First-principles data

Within r2SCAN+rVV10, AgHC2O2 (P2_1/c) is found to have a net spin moment of 0.00 μ_B/atom.
Within vdW-DF3-opt2, Y3C (R-3m) is found to have a net spin moment of 0.00 μ_B/atom.
Ba2MgAl7 (P-4m2) was studied in r2SCAN+rVV10, where its net spin moment equals 0.00 μ_B/atom.
Within HSE, Ir8As23N (Pm) is found to have a net spin moment of 0.00 μ_B/atom.
OsSbTe (P2_1/c) was studied in HSE, where its net spin moment equals 0.00 μ_B/atom.
Cd(C4H4N2)(SCN)2 (C2/m) was studied in r2SCAN+D4, where its net spin moment equals 0.00 μ_B/atom.
BaCa3Ti4O12 (P4/mmm) was studied in r²SCAN, where its net spin moment equals 0.00 μ_B/atom.
Within r²SCAN, Y2NiGe (Amm2) is found to have a net spin moment of 0.00 μ_B/atom.
Within r²SCAN, KNa2Bi (Fm-3m) is found to have a net spin moment of 0.00 μ_B/atom.
PdCu7 (Cmmm) was studied in r²SCAN, where its net spin moment equals 0.00 μ_B/atom.
Ge5Se4S (C2/m) was studied in r²SCAN, where its net spin moment equals 0.00 μ_B/atom.
Within HSEsol, Ag2O3 (Fdd2) is found to have a net spin moment of 0.00 μ_B/atom.
Ti4CO (P-3m1) was studied in r²SCAN, where its net spin moment equals 0.11 μ_B/atom.
Within r²SCAN, CuAgAu2 (P4/mmm) is found to have a net spin moment of 0.00 μ_B/atom.
Within r2SCAN+rVV10, Bi24ZrSb7Se48 (P1) is found to have a net spin moment of 0.00 μ_B/atom.
SnO(SO4) (C2/c) was studied in r2SCANh, where its net spin moment equals 0.00 μ_B/atom.
Hf2Si (I4/mcm) was studied in r2SCAN+rVV10, where its net spin moment equals 0.00 μ_B/atom.
Ba2DyCu2CoO7 (Pmmm) was studied in r²SCAN (remark: 4f moments left out), where its net spin moment equals 0.00 μ_B/atom.
Within r2SCAN+rVV10, Li2Pd2Al (R-3m) is found to have a net spin moment of 0.00 μ_B/atom.
Bi2Ge3O9 (P6_3/m) was studied in r²SCAN, where its net spin moment equals 0.00 μ_B/atom.
Within r2SCAN+rVV10, Nd2(C4H4O4)2(C2O4)·2H2O (P-1) (remark: 4f moments left out) is found to have a net spin moment of 0.00 μ_B/atom.
TbMg4O(BO3)3 (Cm) was studied in PBE0 (remark: 4f moments left out), where its net spin moment equals 0.00 μ_B/atom.
USbSe4 (P2_1/m) was studied in r2SCAN+rVV10 (remark: the magnetic order is undecided), where its net spin moment equals 0.00 μ_B/atom.
Within r²SCAN, SnSiS4 (I-4) is found to have a net spin moment of 0.00 μ_B/atom.
Within r²SCAN, Rh5AgZn6 (Immm) is found to have a net spin moment of 0.00 μ_B/atom.
Ni2CrSe4 (Imma) was studied in r²SCAN, where its net spin moment equals 0.34 μ_B/atom.
Ti2Mn3Ge (P6_3/mmc) was studied in r²SCAN (remark: the magnetic order is undecided), where its net spin moment equals 0.18 μ_B/atom.
Measurements on YMnO3 (hexagonal, P63cm) find a saturation moment per atom of 0.04 μB (in a saturating field, average per Mn over oxygen-deficient strained film on Al2O3 with coexisting ferromagnetic and antiferromagnetic regions, SQUID magnetometry). orthorhombic YMnO3 (Pnma) was studied in r²SCAN, where its net spin moment equals 0.00 μ_B/atom.
Within r2SCAN+rVV10, K2HgSnSe4 (I-42m) is found to have a net spin moment of 0.00 μ_B/atom.
Within r2SCAN+rVV10, Ge2TeS (R3m) is found to have a net spin moment of 0.00 μ_B/atom.
Within r²SCAN, NiWO4 (P2/c) is found to have a net spin moment of 0.00 μ_B/atom.
Within r2SCAN+rVV10, Sc3MoN4 (P2/c) is found to have a net spin moment of 0.00 μ_B/atom.